First-principles data

Compound & Case & Functional & Remark & Vibrational frequency in the harmonic approximation [cm-1] \\
\hline
α-cristobalite SiO2(101) with 4.9 single silanols per nm² & band of the antisymmetric Si-O stretch of O bonded to two Si (one mode per cell) at the reacting site before the step O-SiMe3* + SiH2(NEt2)2 → O-SiH2(NEt2)* + SiMe3(NEt2) (earlier: SiMe3(NMe2) binds at O-H and loses NMe2 as HNMe2), 1.6 nm² cell & rev-vdW-DF2 & such values missed their lab check in r2SCAN+rVV10 & 1041 \\